When Hf₀.₅Zr₀.₅O₂:Mg (Pca2₁, 6.25% cation-site substitution, 3.12% of O sites vacant for charge balance) ((111) film, equibiaxial strain 0%, one SQS realization, cell contents Hf₁₅Zr₁₅Mg₂O₆₂) is calculated with r2SCAN+rVV10, the average bond distance of Mg to its bonded neighbors is 2.077 Å.